Simulation summary

When N substituting for O in a sheet of YOI (1 in 8) is calculated with DFT (PBEsol), the work function is 6.19 eV.

When the (010) facet of Ge2Si2TaW [Amm2] (4.6-Å-thick slab) is calculated with r2SCAN meta-GGA, the work function is 4.50 eV.

When the (10-11) facet of Al4Cd [R-3m] (10.0-Å-thick slab) is calculated with DFT (PBE), the work function is 3.96 eV.

We ran DFT (PBEsol) on the (110) facet of Heusler MnNi2Sb (6.3-Å-thick slab) and found that its work function is 4.57 eV.